Simulation summary

WC predicts that Hf2TaTi3N6 [R32, rhombohedral] (remark: doubtful: it includes the strain energy of another functional's geometry) has a formation energy of -2.0 eV per atom.
PBEsol predicts that Zn5InTe [P4/mmm, tetragonal] has a formation energy of 0.1 eV per atom.
LDA gives Zr2Co2FeNi [C2/m] (remark: doubtful: it includes the strain energy of another functional's geometry) a formation energy of -0.3 eV per atom.
r2SCAN gives In2Al4N5P [P3m1, trigonal] a formation energy of -0.8 eV per atom.
HSE06 predicts that Ti3MoSi2Ge2 [Pmm2, orthorhombic] has a formation energy of -0.4 eV per atom.
LDA predicts that In2Ga2S2TeSe [Pm, monoclinic] has a formation energy of -0.5 eV per atom.
LDA predicts that Ti3Co2In3 [P-62m, hexagonal] (remark: doubtful: it includes the strain energy of another functional's geometry) has a formation energy of -0.3 eV per atom.
MACE-MPA-0 (machine-learned potential) gives Ag3AsS2Te2 [C2, monoclinic] a formation energy of 0.0 eV per atom.
LDA gives In5NP3As [Imm2, orthorhombic] (remark: doubtful: it includes the strain energy of another functional's geometry) a formation energy of -0.1 eV per atom.
optB88-vdW gives AgInSb2 [Pmm2] (remark: doubtful: it includes the strain energy of another functional's geometry) a formation energy of 0.2 eV per atom.
AM05 gives Zr2AgAl [P4/mmm] a formation energy of -0.3 eV per atom.
PBEsol gives Hf4NbVC6 [C2/m] a formation energy of -0.8 eV per atom.
HSE06 gives Fe3Ge [Pm-3n, cubic] a formation energy of -0.1 eV per atom.
PBEsol gives SrLiCu2 [R-3m] a formation energy of 0.0 eV per atom.
vdW-DF2 predicts that Nb2TiSnS8 [P-1] has a formation energy of -1.0 eV per atom.
r2SCAN predicts that Pb3SnS4 [R-3m, rhombohedral] has a formation energy of -0.6 eV per atom.